First-principles data

At the HSE06 hybrid DFT level, the Y_Hf defect in monoclinic HfO2 (charge +1, spin 1, about C1 symmetry, nucleus: Hf with 7 O at 2.04 to 2.18 Å, 3.82 Å from the atom with the most spin) (remark: a lower, rearranged state exists; the isotropic part lacks core polarization) shows a ¹⁷⁷Hf principal hyperfine coupling constant (smallest in magnitude) of -11.6 MHz, a hafnium-177 hyperfine interaction tensor eigenvalue with the middle absolute value of -12.8 MHz and a largest-magnitude principal value of the ¹⁷⁷Hf hyperfine tensor of -12.8 MHz.